{"compound": "Pb₃VBr₈", "space_group": "R3̄m", "method": "r²SCAN+U+rVV10", "in-plane (ab) electron effective mass [m₀]": 0.51, "electron effective mass along the c axis [m₀]": 23}
{"compound": "AgAsSeO₆", "space_group": "P312", "method": "r²SCAN", "Se–O nearest-neighbor distance [Å]": 1.81, "As–O nearest-neighbor distance [Å]": 1.84, "Ag–O nearest-neighbor distance [Å]": 2.46}